Compound, System, Theory, Remark, In 3d binding energy relative to the average for indium in the defect-free film [eV]
a-InGaZnO4 model prepared by cooling at 3 K/ps, "In atom (neighbours O at 2.05, 2.09, 2.16, 2.30, 2.36 and 2.42 Å; nearest metal Zn at 3.00 Å), undefected host, quenched structure no. 3", HSE06 ΔSCF on r2SCAN geometries, not checked against measurements; a learned potential made the glass, -0.06